DFT results

AlN glass, reaction Al-N + NH3 → Al-NH2 + H-N of one molecule with one Al-N bond, at one 1.86 Å bond picked for a low product, with the attacked Al bonded to 4 N, and the leaving N to 4 Al at angles of 94°, 101° and 139° to the bond, with the molecule beside it, before it reacts
functional: r2SCAN+rVV10
remark: a learned potential made the glass; other bonds change too
d(Al–N) between the attacked and leaving atoms: 1.85 Å
Al(attacked)–N(molecule) distance: 2.54 Å
d(N_molecule–H_transferred): 1.06 Å
distance between the leaving-group nitrogen and the transferring hydrogen: 1.72 Å